| crystal | space group | case | method | calculated E_g [eV] |
|---|---|---|---|---|
| BeZnTe2 | P-4m2 | +1.6% uniaxial strain along [110], other dimensions held | LDA+U | 1.66 |